| Crystal | System | Functional | Remark | Thermodynamic charge transition level ε(+1/-1) relative to the valence band maximum of monolayer WSe2 [eV] | Thermodynamic charge transition level ε(0/-1) relative to the valence band maximum of monolayer WSe2 [eV] |
|---|---|---|---|---|---|
| an O dangling bond (backed by one Hf) near the interface of amorphous HfO2 on monolayer WSe2 | 1.3 Å into the amorphous HfO2 from interface 1 | TASK | one site in one model; one charge is only metastable; the same calculation in HSE06 missed its lab check | -0.11 | -0.43 |